Calculated properties

InGa4P5 [R3m], +1% uniaxial strain along [0001]
functional: SG4
E_strain: 0.897 meV per atom
σ (uniaxial, tension positive): 1.470 GPa

BaPbI [R-3m], uniaxial [11-20] strain of +3%
functional: rVV10
E_strain: 2.279 meV per atom
σ (uniaxial, tension positive): 0.548 GPa

B1 CaTe, biaxially strained by -3.6% in the (001) plane, cell otherwise fixed
functional: PBEsol
E_strain: 31.55 meV per atom
average in-plane stress (σ_xx + σ_yy)/2 (tensile > 0): -4.910 GPa

LaNiBi [F-43m], shear strain of +1.2% between the [001] and [110] directions
functional: r2SCAN
E_strain: 0.300 meV per atom
shearing stress: 0.320 GPa

kesterite-type Cu2ZnSnS4, +1.2% isotropic strain within the (001) plane
functional: r2SCAN
E_strain: 1.527 meV per atom
average in-plane stress (σ_xx + σ_yy)/2 (tensile > 0): 1.012 GPa

TaMoAs2 [Imm2], -2% biaxial strain in the (100) plane
functional: PET-OMAD-S (machine-learned potential)
E_strain: 9.336 meV per atom
average in-plane stress (σ_xx + σ_yy)/2 (tensile > 0): -4.719 GPa

Ba4O3 [P-43m], +2.4% isotropic strain within the (111) plane
functional: mBEEF
E_strain: 5.159 meV per atom
average in-plane stress (σ_xx + σ_yy)/2 (tensile > 0): 1.192 GPa

ZnS [R3m], biaxially strained by +4.5% in the (0001) plane, cell otherwise fixed
functional: LDA
E_strain: 43.87 meV per atom
average in-plane stress (σ_xx + σ_yy)/2 (tensile > 0): 7.557 GPa

MgZnS2 [R3m], biaxially strained by -4.5% in the (0001) plane, cell otherwise fixed
functional: PBEsol+D3(BJ)
E_strain: 45.08 meV per atom
average in-plane stress (σ_xx + σ_yy)/2 (tensile > 0): -8.532 GPa

CaIrO3-type MgSiO3, uniaxial [010] strain of +1%
functional: PET-OMat-S (machine-learned potential)
E_strain: 0.995 meV per atom
σ (uniaxial, tension positive): 3.728 GPa

hexagonal NbB2, +1.6% isotropic strain within the (10-10) plane
functional: PET-OMAD-S (machine-learned potential)
E_strain: 7.519 meV per atom
average in-plane stress (σ_xx + σ_yy)/2 (tensile > 0): 8.102 GPa

Sn2S3Se [Ima2], -3% biaxial strain in the (001) plane, other dimensions held
functional: LDA
E_strain: 15.30 meV per atom
average in-plane stress (σ_xx + σ_yy)/2 (tensile > 0): -3.785 GPa

GeSb2Te4 [R3m], uniaxial [11-20] strain of +3%
functional: rVV10
E_strain: 4.476 meV per atom
σ (uniaxial, tension positive): 1.362 GPa

HSbS2 [C2/m], +2.4% biaxial strain in the (010) plane, other dimensions held
functional: BEEF-vdW
E_strain: 1.577 meV per atom
average in-plane stress (σ_xx + σ_yy)/2 (tensile > 0): 0.483 GPa

zinc blende CdS, biaxially strained by +1% in the (110) plane, cell otherwise fixed
functional: r2SCAN-L
E_strain: 1.608 meV per atom
average in-plane stress (σ_xx + σ_yy)/2 (tensile > 0): 1.276 GPa

GaN [R3m], -1.6% isotropic strain within the (0001) plane
functional: r2SCAN
E_strain: 8.609 meV per atom
average in-plane stress (σ_xx + σ_yy)/2 (tensile > 0): -7.775 GPa

Si7C [Pmm2], uniaxial [100] strain of -0.8%
functional: WC
E_strain: 0.579 meV per atom
σ (uniaxial, tension positive): -1.317 GPa

CGe2Si5 [I-42m], shear strain of +1.5% between the [110] and [001] directions
functional: r2SCAN
E_strain: 1.222 meV per atom
shearing stress: 1.478 GPa

cubic ZnO2, +3% isotropic strain within the (001) plane
functional: AM05
E_strain: 12.45 meV per atom
average in-plane stress (σ_xx + σ_yy)/2 (tensile > 0): 6.104 GPa

WAlO4 [C2/m], -2% isotropic strain within the (001) plane
functional: PET-OMAD-S+D3(BJ) (machine-learned potential)
E_strain: 9.882 meV per atom
average in-plane stress (σ_xx + σ_yy)/2 (tensile > 0): -7.791 GPa

Li4Cl3Br [Pm-3m], biaxially strained by +2.4% in the (001) plane, cell otherwise fixed
functional: WC
E_strain: 3.693 meV per atom
average in-plane stress (σ_xx + σ_yy)/2 (tensile > 0): 1.709 GPa

B2 PdAl, +2.4% isotropic strain within the (001) plane
functional: SG4
remark: doubtful: the k-mesh, or the interpolation on it, may be too coarse
E_strain: 5.510 meV per atom
average in-plane stress (σ_xx + σ_yy)/2 (tensile > 0): 3.591 GPa

TaRu5Si4 [P4/mmm], +1.5% biaxial strain in the (110) plane
functional: GAM
remark: doubtful
E_strain: 7.860 meV per atom

SiGe [P4322], -1.2% uniaxial strain along [001]
functional: PBEsol
E_strain: 1.031 meV per atom
σ (uniaxial, tension positive): -1.274 GPa